| formula | symmetry | method | result |
|---|---|---|---|
| Sc6RuPd | I4/mmm | r2SCAN | optical absorption per unit volume of a small spherical particle in water between 400 and 700 nm 19 μm²/μm³; optical absorption per unit volume of a small spherical particle in water between 700 and 1350 nm 7.6 μm²/μm³ |
| Li₂SrNiH₈ (lithium strontium nickel hydride) | No. 164 | r²SCAN shifted to the HSE06 gap | static index of refraction (electronic only) 2.00; electronic dielectric constant 3.99; n(589 nm) 2.09; long-wavelength refractive-index anisotropy 0.031; birefringence Δn at 589 nm 0.007; photon energy hν at the 1 per micron onset of direct absorption 3.03 eV |
| CuMnF6 | R-3 | r²SCAN+U | ab-plane hole mass 2.0 mₑ; c-axis hole mass mh,c 2.5 mₑ |
| C13H20BNO2 | P-1 | r²SCAN+rVV10 | ΔE(VB1–VB2) 0.01 eV |
| Na₅BaBr₇ (sodium barium bromide) | No. 63 | r²SCAN+rVV10 | average volume per atom 28.0 Å³ per atom |
| Ra₂AgIO₆ | No. 225 | r2SCAN | electron density-of-states effective mass 0.30 mₑ; effective DOS Nc (T = 300 K) 4.1e+18 per cm³; spacing of the two lowest CBs 4.25 eV; hole effective mass 0.96 mₑ; hole DOS effective mass 6.5 mₑ; NV (300 K) 4.2e+20 per cm³ |
| C₂₄H₂₄MnN₂O₈ | No. 2 | r²SCAN+rVV10 | me* at 20° from [101] 5.3 mₑ; me* at 27° from [101̄] 7.8 mₑ; effective mass of electrons at an angle of 12° to the crystallographic b axis 18 mₑ |
| NbNiSe₂ (niobium nickel selenide) | No. 14 | r²SCAN+rVV10 | Ni 3d electron count per atom (filled states) 8.8; normalized first moment of the occupied Ni 3d projected density of states about EF -2.19 eV; Nb 4d electron count per atom (filled states) 4.2; normalized first moment of the occupied Nb 4d projected density of states about EF -3.19 eV; Se 4p electron count per atom (filled states) 4.4; normalized first moment of the occupied Se 4p projected density of states about EF -4.07 eV |